[PBEsol] Pt3Rh3Al2 (space group Pmmm, no. 47) (remark: without LO-TO splitting): highest-frequency Γ mode without LO–TO splitting = 287 cm^-1
[LDA] Co2Ni2GeSi (space group P4mm, no. 99): calculated Eg = 0.00 eV